Calculations on the orthorhombic Zn<sub>5</sub>Se<sub>3</sub>Te<sub>2</sub>(100) surface in Imm2, #44 (thickness t = 8.2 Å) with GGA-PBEsol yield a calculated band gap E<sub>g</sub> of 1.84 eV.